Simulation summary

Co4IrZr (F-43m) by OFR2 => density of states within about 0.2 eV of the Fermi level 1.144 states/eV per atom, spin polarisation near the Fermi level -61.15 %, largest spin moment on one atom 1.531 μB
HfCu6Sb (P4/mmm), on the lattice of HfNi6Sb by DFT-LDA => density of states within about 0.2 eV of the Fermi level 0.405 states/eV per atom
NiCo3Zr2 (R-3m), +1.5% (10-10) biaxial strain, out-of-plane dimension fixed by HSE06 hybrid DFT => density of states within about 0.2 eV of the Fermi level 0.840 states/eV per atom, energy relative to the unstrained cell 7.917 meV/atom, mean in-plane stress, positive in tension 6.041 GPa
SnHf2 (I4/mmm) by DFT-LDA (remark: doubtful: the average over energy may be far from the value at the Fermi level itself, and can even change the other way) => density of states within about 0.2 eV of the Fermi level 0.510 states/eV per atom
GaBiSe4 (Cmmm) by WC => density of states within about 0.2 eV of the Fermi level 0.949 states/eV per atom
In8Au (I4/mmm) by AM05 => density of states within about 0.2 eV of the Fermi level 0.434 states/eV per atom
TiWSiC3 (P3m1) by LAK => density of states within about 0.2 eV of the Fermi level 0.359 states/eV per atom
1T-niobium diselenide (P-3m1), +1.2% uniaxial strain parallel to [11-20] by optB88-vdW => density of states within about 0.2 eV of the Fermi level 0.655 states/eV per atom, mean Fermi velocity 4.177 10⁵ m/s, energy relative to the unstrained cell 1.199 meV/atom, uniaxial stress, positive in tension 1.281 GPa